[LAK with a full core hole on r2SCAN geometries] amorphous In-Zn mixed oxide with a molar In-to-Zn ratio of 5:1, O atom (neighbours In at 2.06 Å (which has 6 O), In at 2.07 Å (5 O), In at 2.13 Å (5 O)), no defects, quench #6, broadening = 1 eV, energy calibrated to expt. ZnO peak (remark: not checked against measurements; a learned potential made the glass): O K-edge XANES peak height (absolute cross section, peak 1 of 3) = 0.87 Mb, O K-edge absorption cross section at the 2nd of 3 peaks = 0.73 Mb, O K-edge absorption cross section at the 3rd of 3 peaks = 0.65 Mb
[RPBE-D3(0) on r2SCAN+rVV10 geometries] one Se atom on free-standing monolayer h-BN with a 21.8° tilt grain boundary of pentagons and heptagons containing B–B bonds, relaxed defect has inequivalent sides, one taken as the top (remark: r2SCAN+rVV10 missed the one such barrier measured; bonds of the sheet break open; partly strain, at r2SCAN+rVV10's lattice constant): transition-state energy for permeation relative to the free atom = 2.93 eV, ΔE_TS (permeation, pristine-sheet adatom reference) = 3.34 eV
[r2SCAN+rVV10] hydroxylated α-Al2O3(0001), with 15.3 bridging OH per nm², band of the bend of CH bonded to two C (the 3rd highest in wavenumber of 9 such; 2 modes per cell) at the reacting site after the step O-H* + SiPh(OMe)3 → O-SiPh(OMe)2* + MeOH, 1.4 nm² cell (remark: such values missed their lab check in r2SCAN+rVV10; the product may have lower forms): harmonic vibrational frequency (intensity-weighted average) = 1202 cm^-1, harmonic wavenumber with deuterium substituted for hydrogen = 881 cm^-1
[ωB97X-D3(BJ)] gaseous Pt(MeCp)(CH3)(OH)2: permanent dipole moment = 4.47 D